Computed values

Cu5S2SeTe2 (R3m) by rMS-RPBEl (remark: doubtful: it includes the strain energy of another functional's geometry) → formation energy 0.00 eV/atom
LiInO2 (P3m1) by DFT (LDA) (remark: doubtful: it includes the strain energy of another functional's geometry) → formation energy -1.99 eV/atom